Simulation summary

We ran BEEF-vdW on rescaled rev-vdW-DF2 geometries on a single hafnium atom substituted into the molybdenum lattice 0.7 Å beneath the (111) face (remark: the same calculation in rev-vdW-DF2 missed its lab check on pure metals) and found that its substitutional formation energy E_form (Hf supplied by solid hafnium, Mo removed to solid molybdenum) is -0.22 eV and its segregation energy E_seg with respect to the same type of site at a depth of 5.2 Å (negative if this site is favoured) is -0.09 eV.